{"compound": "KMg4AsP2", "space_group": "#123", "method": "r2SCAN shifted to the HSE06 gap", "refractive index perpendicular to the c axis at 589 nm": 2.82, "RI at 589 nm (along c)": 2.77}